| Crystal | Symmetry | Case | Method | Change in total magnetic moment of the cell on adding one Na atom [μB] |
|---|---|---|---|---|
| Lu2Mo3O12 | Pbcn | interstitial Na | r2SCAN | 0.00 |